Simulation summary

## Hf2ZrV2S10 (R3m)
PBE results
total magnetic moment per atom: 0.22 μB per atom

## AgVS2O8 (C2/m)
r2SCAN results
total magnetic moment per atom: 0.17 μB per atom

## LaMnCo (Imma)
LDA (VWN) results
total magnetic moment per atom: 1.01 μB per atom

## Fe2AlO4 (Imma), on the lattice of V2AlO4
r2SCAN results
total magnetic moment per atom: 1.29 μB per atom

## La4NiMn2O10 (I4/mmm)
PBE+U results
total magnetic moment per atom: 0.59 μB per atom

## Co2FeSi (Fm-3m)
PBE results
total magnetic moment per atom: 1.36 μB per atom
observed: saturation moment per atom = 1.5 μB (L2_1 Heusler)

## CdNiCl4 (I-4), on the lattice of CdZnCl4
PBEsol results
total magnetic moment per atom: 0.33 μB per atom

## La2Ni9Al (Cmmm)
PBE results
total magnetic moment per atom: 0.02 μB per atom

## MnNiP (P-62m)
PBE results
total magnetic moment per atom: 0.79 μB per atom

## V2S5 (Cmmm), at 1 GPa
PBE results
total magnetic moment per atom: 0.12 μB per atom

## KNdTe2 (R-3m)
PBE results
total magnetic moment per atom: 0.75 μB per atom

## Mg2ScV (Pmmm), spins alternating (100) planes
PBE results
total magnetic moment per atom: 0.00 μB per atom

## Nb2WCrN4 (Amm2), -1% biaxial strain in the (001) plane
PBE results
total magnetic moment per atom: 0.19 μB per atom

## MnNiSe2 (P-3m1), on the lattice of FeNiSe2
PBEsol results
total magnetic moment per atom: 0.72 μB per atom

## W7Co (Im-3m)
LAK results
total magnetic moment per atom: 0.30 μB per atom

## FeOF (Pmn21), -1.2% biaxial strain in the (001) plane
PBEsol+U results
total magnetic moment per atom: 0.00 μB per atom